Simulation summary

We ran PET-OMat-S (machine-learned potential) on Ni2IrRuSi8 (P4/mmm) and found that its elastic constant C44 is 53.27 GPa, its Poisson's ratio (Hill average) is 0.368, its longitudinal speed of sound in a polycrystal is 5.891 km/s, its transverse speed of sound in a polycrystal is 2.693 km/s and its elastic Debye temperature is 371.8 K. When AlGa3In2P6 (P-4m2) is calculated with GFN1-xTB (tight binding), the elastic constant C44 is 44.30 GPa, the Poisson's ratio (Hill average) is 0.295, the Vickers hardness (empirical estimate) is 5.183 GPa, the longitudinal speed of sound in a polycrystal is 5.522 km/s, the transverse speed of sound in a polycrystal is 2.978 km/s and the elastic Debye temperature is 346.5 K. When ZrNiSi (P63mc) is calculated with PET-OMat-S (machine-learned potential), the elastic constant C44 is 110.5 GPa, the Poisson's ratio (Hill average) is 0.248, the longitudinal speed of sound in a polycrystal is 6.503 km/s, the transverse speed of sound in a polycrystal is 3.764 km/s and the elastic Debye temperature is 500.5 K. When PdCuSc2 (Fm-3m) is calculated with GGA-PBEsol, the elastic constant C44 is 49.00 GPa, the Poisson's ratio (Hill average) is 0.340, the longitudinal speed of sound in a polycrystal is 5.101 km/s, the transverse speed of sound in a polycrystal is 2.511 km/s and the elastic Debye temperature is 326.1 K. When Ga5PtSc3 (P-62m) is calculated with PET-OMat-S (machine-learned potential), the elastic constant C44 is 76.10 GPa, the Poisson's ratio (Hill average) is 0.241, the longitudinal speed of sound in a polycrystal is 4.982 km/s, the transverse speed of sound in a polycrystal is 2.909 km/s and the elastic Debye temperature is 367.4 K. We ran GGA-PBEsol on MnVNb2 (Fm-3m) and found that its elastic constant C44 is 34.16 GPa, its Poisson's ratio (Hill average) is 0.383, its longitudinal speed of sound in a polycrystal is 5.834 km/s, its transverse speed of sound in a polycrystal is 2.542 km/s and its elastic Debye temperature is 350.5 K. When Nb5CN4 (P-6m2) is calculated with MACE-MPA-0 (machine-learned potential), the elastic constant C44 is 99.78 GPa, the Poisson's ratio (Hill average) is 0.328, the longitudinal speed of sound in a polycrystal is 8.279 km/s, the transverse speed of sound in a polycrystal is 4.191 km/s and the elastic Debye temperature is 627.5 K. When Mg2Au2Sr3P4 (P-3m1) is calculated with HSE06, the elastic constant C44 is 38.95 GPa, the Poisson's ratio (Hill average) is 0.228, the longitudinal speed of sound in a polycrystal is 4.745 km/s, the transverse speed of sound in a polycrystal is 2.817 km/s and the elastic Debye temperature is 325.8 K. When CdAu2SiTe4 (I-42m) is calculated with PET-OMAD-S (machine-learned potential), the elastic constant C44 is 22.00 GPa, the highest zone-centre vibration of the computed cell is 326.8 cm⁻¹, the Poisson's ratio (Hill average) is 0.367, the longitudinal speed of sound in a polycrystal is 3.260 km/s, the transverse speed of sound in a polycrystal is 1.494 km/s and the elastic Debye temperature is 160.7 K. When TaRuCu2 (I4/mmm) is calculated with PET-MAD-S 1.6 (machine-learned potential), the elastic constant C44 is 114.5 GPa, the Poisson's ratio (Hill average) is 0.375, the longitudinal speed of sound in a polycrystal is 4.550 km/s, the transverse speed of sound in a polycrystal is 2.035 km/s and the elastic Debye temperature is 286.2 K. We ran PET-MAD-S 1.6 (machine-learned potential) on AlAg2MgBa (I-4m2) and found that its elastic constant C44 is 22.79 GPa, its Poisson's ratio (Hill average) is 0.348, its longitudinal speed of sound in a polycrystal is 3.558 km/s, its transverse speed of sound in a polycrystal is 1.717 km/s and its elastic Debye temperature is 196.4 K. When Cu3YCa2 (P4/mmm) is calculated with PET-MAD-S 1.6 (machine-learned potential), the elastic constant C44 is 23.36 GPa, the Poisson's ratio (Hill average) is 0.278, the longitudinal speed of sound in a polycrystal is 4.225 km/s, the transverse speed of sound in a polycrystal is 2.343 km/s and the elastic Debye temperature is 278.9 K.